Computed values

the C(CH2CH3)CH2CH2CH2CH2CH2 ring adsorbed on Mo(321) was studied in r²SCAN+rVV10//rev-vdW-DF2 (remark: the same calculation in rev-vdW-DF2 missed its lab check), where its formation energy relative to CH4(g) and H2(g) equals 4.81 eV.
wurtzite-type Al0.67Sc0.33N in bulk form (ordered alloy with zigzag chains of the rarer cation, at -1% biaxial strain in its (0001) plane) was studied in r²SCAN+rVV10 (remark: not checked against measurements), where its edge a of its 12-atom cell equals 5.580 Å, its edge b of its 12-atom cell equals 5.600 Å and its edge c of its 12-atom cell equals 5.016 Å.